{"compound": "SiO2(101) surface (α-cristobalite) bearing 4.9 OH/nm² as single silanols", "system": "reaction O-SiH2(NEt2)* → O-SiH2(NHEt)* + CH2=CH2 (alkene elimination; following O-H* + SiH2(NEt2)2 → O-SiH2(NEt2)* + HNEt2; the grafted Si is bonded to one O of the surface), A = 1.63 nm² per surface cell", "method": "RPBE//r²SCAN+rVV10", "remark": "not checked against measurements", "activation barrier [eV]": 2.03, "reverse barrier (from the adsorbed products) [eV]": 1.39}
{"compound": "Si(110) surface with its remaining dangling bonds terminated by H", "system": "reaction PH3(g) → PH2* + H* (dissociative adsorption; PH2 goes to the Si atom and H to the Ge atom) at two bonded surface atoms (bare Si and bare Ge), A = 1.25 nm² per surface cell", "method": "r²SCAN+rVV10", "remark": "this method missed its lab check on barriers", "activation barrier (from the adsorbed state) [eV]": 0.72, "transition-state energy (relative to the separated reactants) [eV]": -0.40, "reverse barrier [eV]": 1.61}
{"compound": "Si(111) with a single hydrogen atom chemisorbed on each first-layer silicon atom", "system": "etch step (*Si)SiH3 + HF(g) + H2O(g) → *SiH + H2O(g) + SiH3F(g) (HF breaking the last Si-Si back bond, with H2O as the proton's relay), simulation cell of 1.15 nm²", "method": "HSE06-D3(BJ)//r²SCAN+rVV10 with a ωB97M-V cluster correction", "remark": "r2SCAN+rVV10 missed its lab check on barriers", "activation barrier (from the adsorbed state) [eV]": 1.36, "transition-state energy (relative to the separated reactants) [eV]": 0.73, "reverse barrier (from the adsorbed products) [eV]": 2.12}
{"compound": "otherwise bare Si(001)-2×1 with one C atom in the nearest like top site that isn't bonded to the site", "system": "reaction GeH3* → GeH2* + H* (decomposition of an adsorbed fragment; the group's H moves to a surface Si atom that is three or more bonds from its site, and its Ge atom bonds to a surface Si atom that is bonded to its site) at the two atoms of one dimer (Si-GeH3 and Si-H), A = 2.36 nm² per surface cell", "method": "rev-vdW-DF2//r²SCAN+rVV10", "remark": "r2SCAN+rVV10 missed its lab check on barriers; a bare dimer is flat rather than buckled in some state; a higher saddle may lie on the way; a spin crossing wasn't calculated; a structure isn't fully relaxed", "activation barrier [eV]": 0.86, "reverse barrier [eV]": 0.59}
{"compound": "surface-fluorinated wurtzite ZnO(10-10), θ(F) = 11.9 nm⁻²", "system": "ligand transfer F* + Sn(acac)2 → acac* + SnF(acac), which hands acac to a top Zn atom (originally bonded to 4 F and 1 O), surface area of 1.34 nm² per cell", "method": "ωB97M-V//r²SCAN+rVV10", "remark": "r2SCAN+rVV10 missed its lab check on barriers; a higher saddle may lie on the way; a lower path may exist; the barrier may be largely the molecule's release from another site; the saddle may be that of another motion; the surface is metastable, as it has a lower form", "activation barrier (from the adsorbed state) [eV]": 0.52, "transition-state energy (relative to the separated reactants) [eV]": -1.10, "reverse barrier (from the adsorbed products) [eV]": 1.31}
{"compound": "a-Si3N4 with 4.3 NH2/nm² and 4.3 NH/nm²", "system": "reaction N-H* + CoCp2 → N-Co(C5H5)* + CpH (CoCp2 = bis(cyclopentadienyl)cobalt), A = 1.16 nm² per cell", "method": "rev-vdW-DF2//r²SCAN+rVV10", "remark": "r2SCAN+rVV10 missed its lab check on barriers; a lower path may exist; a spin crossing wasn't calculated; its edge-sharing tetrahedra may be unusually reactive; one patch of a glass that a learned potential made; the slab has a lower form", "activation barrier (from the adsorbed state) [eV]": 1.43, "transition-state energy (relative to the separated reactants) [eV]": 0.80}
{"compound": "amorphous TiO2 with 4.1 OH per nm²", "system": "reaction butanal → butanal* (bound by its C and its O), 1.46 nm² cell", "method": "rev-vdW-DF2//r²SCAN+rVV10", "remark": "r2SCAN+rVV10 missed its lab check on barriers; one patch of a glass that a learned potential made", "activation barrier (from the adsorbed state) [eV]": 0.39, "transition-state energy (relative to the separated reactants) [eV]": -0.65}
{"compound": "amorphous HfO2 with 6.7×10¹⁴ OH/cm²", "system": "reaction MoCl5 → MoCl4* + Cl*, A = 1.19 nm² per cell", "method": "optB88-vdW//r²SCAN+rVV10", "remark": "r2SCAN+rVV10 missed its lab check on barriers; includes a rearrangement of the surface; one patch of a glass that a learned potential made; other bonds change too", "activation barrier (from the adsorbed state) [eV]": 0.35}